crystal  space group  case  theory  remark  result
Ti₂MoNi  Fm3̄m  lattice parameters set to Ti₂MoAl values  v2-sregTM  -  calculated band gap 0.00 eV
NbIrPb  F4̄3m  -  WC  doubtful  hole mass (harmonic mean over directions) 0.723 m_e
Li₂InBS₄  I4̄  -  PET-OMat-S (machine-learned potential)  -  bulk modulus 48 GPa
CuInSb  P4/nmm  lattice parameters set to AuInSb values  OFR2  -  density of states within about 0.2 eV of the Fermi level 0.481 states/eV per atom